Pd5Be4P [R-3m]; r2SCAN meta-GGA; average volume per atom: 11.8 A^3/atom
Sc2OsSi2 [Pbam]; r2SCAN meta-GGA; average volume per atom: 16.6 A^3/atom
Hf2TaSe6 [P-31m]; r2SCAN+D4; average volume per atom: 24.4 A^3/atom
Na6Ag4Mg5Si5O20 [Pc]; r2SCAN+rVV10; average volume per atom: 12.6 A^3/atom
Rb2Bi6O3S6Cl2 [P-1]; r2SCAN+rVV10; average volume per atom: 25.2 A^3/atom
Y4N3F3 [I213]; r2SCAN meta-GGA; average volume per atom: 16.0 A^3/atom
ordered AlSb0.5As0.5 [P3m1]; r2SCAN+rVV10; average volume per atom: 25.9 A^3/atom
Ni2GeSi [Pmc21]; r2SCAN meta-GGA; average volume per atom: 12.6 A^3/atom
KBaPtBi [Ama2]; HSEsol; average volume per atom: 33.3 A^3/atom
Ba3NbVO7(O2) [P1]; r2SCAN meta-GGA; average volume per atom: 15.6 A^3/atom
Ag8Hg3Sn4TcTe8Se8 [C2]; r2SCAN+rVV10; average volume per atom: 30.1 A^3/atom
TiVO3(PO4) [P4/n]; HSE06 hybrid DFT; average volume per atom: 13.6 A^3/atom
MgBe2F6 [C2]; r2SCAN meta-GGA; average volume per atom: 12.8 A^3/atom
CuMgScS3 [R3m]; r2SCAN meta-GGA; average volume per atom: 18.2 A^3/atom
Be2SiS2Br4 [Ibam]; r2SCAN meta-GGA; average volume per atom: 28.0 A^3/atom
TlScS2 [R-3m]; r2SCAN+rVV10; average volume per atom: 22.9 A^3/atom